{"formula": "WZ indium monoarsenide", "xc": "the relaxation of a second structure type (r2SCAN+rVV10)", "change in DFT band gap on transformation to the rock-salt structure [eV]": -0.18, "volume difference of the rock-salt polymorph relative to the original structure [%]": -19.5}
{"formula": "zinc-blende aluminium antimonide", "xc": "the relaxation of a second structure type (r2SCAN+rVV10)", "change in DFT band gap on transformation to the rock-salt structure [eV]": -1.44, "volume difference of the rock-salt polymorph relative to the original structure [%]": -20.3}